Ti2Pb2Ca3SrO12 (P-4) was studied in DFT (PBE) (remark: doubtful: it includes the strain energy of another functional's geometry), where its energy of mixing from Sr2PbTiO6 and Ca2PbTiO6 in the I4/m structure equals 1.884 meV/atom.
Ti2Pb2CaSr3O12 (P-4) was studied in DFT (PBE) (remark: doubtful: it includes the strain energy of another functional's geometry), where its energy of mixing from Sr2PbTiO6 and Ca2PbTiO6 in the I4/m structure equals 2.207 meV/atom.